DFT results

We ran r2SCAN+SOC on the intermetallic Mg₂PtPd₃(100) surface (Cmmm, #65) (film thickness 6.0 Å) (remark: doubtful: it includes the strain energy of another functional's geometry) and found that its surface energy σ is 1.62 J m-2.
When TiRb₂Cl₄Br₂ (I4/mmm, #139) is calculated with HISS, the calculated lowest direct bandgap is 3.696 eV.
We ran r2SCAN meta-GGA on a substitutional Bi impurity at the Si site in PtAl₄Si (platinum aluminum silicide) (P4/mmm, #123) (1/4 substitution) and found that its lattice parameter a is 4.307 Å, its unit cell dimension c is 5.867 Å, its mean distance between the dopant and its 8 nearest neighbours is 2.841 Å and its relative change in mean atomic volume is 4.340 %.
We ran DFT (PBEsol) on a substitutional Nb impurity at the Ta site in intermetallic Ta₂Co (I4/mcm, #140) (1/16 substitution) and found that its substitutional energy is 0.11 eV.
When the (100) surface of CaRh2Ge2 (I4/mmm) (8.2 Å film) is calculated with DFT-LDA (remark: doubtful: it includes the strain energy of another functional's geometry), the surface energy σ is 1.69 J m-2.
When the (110) surface of TaNbCo (Fmmm) (4.3 Å film) is calculated with r2SCAN meta-GGA, the surface energy σ is 2.77 J m-2.
We ran HSE06 hybrid DFT on TiMoC (titanium molybdenum carbide) (I4₁md, #109) and found that its mean density of states in a window of roughly ±0.2 eV centred on EF is 0.448 states/eV per atom.
We ran DFT (PBEsol) on a neutral Sb vacancy in La₂Sb (lanthanum antimonide) (P4/nmm, #129) (24-site supercell, μ_La at the La-rich limit) and found that its ΔEf is 1.51 eV.